Computed values

inverse spinel Ga2MgO4 (space group Imma, no. 74) by r2SCAN+U -> r2SCAN+U BTE 4ph share of heat-carrying phonon scattering at room temperature 3.1 %, normalised phonon thermal conductivity κph/κph,bulk at grain size d = 50 nm and T = 300 K (r2SCAN+U) 31 %
NiCu2SiO5 (space group C2/c, no. 15), temperature: 300, grain: 20 by r2SCAN+U -> r2SCAN+U BTE 4ph share of heat-carrying phonon scattering at room temperature 7.4 %, Λ50 (r2SCAN+U phonon BTE, 300 K) 12.9 nm
LiAlC2O6 (space group R-3, no. 148) by r2SCAN+U -> r2SCAN+U BTE 4ph share of heat-carrying phonon scattering at room temperature 17.0 %
VB2O4 (space group P21/c), temperature: 300, grain: 50 by r2SCAN+U+rVV10 -> r2SCAN+U BTE 4ph share of heat-carrying phonon scattering at room temperature 6.4 %, Λ50 (r2SCAN+U phonon BTE, 300 K) 41.3 nm, phonon thermal conductivity for a crystallite size of 50 nm normalised to bulk (vdW-corrected r2SCAN+U, T = 300 K) 56.1 %
Co3Li2O6 (space group Cc, no. 9) by r2SCAN+U+rVV10 -> r2SCAN+U BTE 4ph share of heat-carrying phonon scattering at room temperature 15.0 %, Λ50 (r2SCAN+U phonon BTE, 300 K) 15.0 nm, increase in lattice thermal conductivity on full isotopic purification at room temperature (dispersion-corrected r2SCAN+U) 0.69 %
VMg4O5 (space group C2/m, no. 12), temperature: 300 by r2SCAN+U -> r2SCAN+U BTE 4ph share of heat-carrying phonon scattering at room temperature 6.3 %, Λ50 (r2SCAN+U phonon BTE, 300 K) 47.3 nm
WFe2O6 (space group P4_2/mnm, no. 136), temperature: 300 by r2SCAN+U -> r2SCAN+U BTE 4ph share of heat-carrying phonon scattering at room temperature 10.6 %, Λ50 (r2SCAN+U phonon BTE, 300 K) 26.8 nm, relative increase in r²SCAN+U κph at room temperature with isotope scattering switched off 0.53 %
CuTaO3 (space group C2/m) by r2SCAN+U -> r2SCAN+U BTE 4ph share of heat-carrying phonon scattering at room temperature 19.7 %, relative increase in r²SCAN+U κph at room temperature with isotope scattering switched off 0.2 %